We ran transition-state theory on r2SCAN+rVV10 (no better than guessing on published processes) on the initial uptake of tetrakis(dimethylamido)hafnium after the inhibitor acetylacetone (enol) (100 Pa; a layer with a one-molecule gap in each cell wherever it stays) on bare Mo(110) versus amorphous HfO2 with 6.7 OH per nm² (precursor at 10 Pa) (remark: this method missed its lab check on sticking probabilities; first steps on ideal surfaces, not a film's selectivity; one patch of a glass that a learned potential made; the limits are for a further step that takes 1 s or no time; this approach missed its lab check on selectivity; uptake on HfO2 is rough; uptake on Mo(110) is rough) and found that its lower bound on log10(r_uptake on Mo(110) / r_uptake on HfO₂) at 150 °C is -1.5, its lower bound on log10(r_uptake on Mo(110) / r_uptake on HfO₂) at 250 °C is -1.2, its lower bound on log10(r_uptake on Mo(110) / r_uptake on HfO₂) at 350 °C is -0.9, its upper limit of the common logarithm of the uptake rate on Mo(110) divided by that on HfO₂, 150 °C is 9.2, its upper limit of the common logarithm of the uptake rate on Mo(110) divided by that on HfO₂, 250 °C is 8.2 and its upper limit of the common logarithm of the uptake rate on Mo(110) divided by that on HfO₂, 350 °C is 6.9.